DFT-PBEsol run on a perfect crystal of fcc Cu, pulled normal to (221) at 0 K with the lateral lattice held and no shear, in its smallest cell, which allows no slip, tension positive finished: normal stress at 0% strain = 0.1 GPa, normal stress at 3% strain = 7.0 GPa, normal stress at 6% strain = 12.4 GPa, normal stress at 9% strain = 16.7 GPa, normal stress at 12% strain = 19.9 GPa, normal stress at 15% strain = 21.9 GPa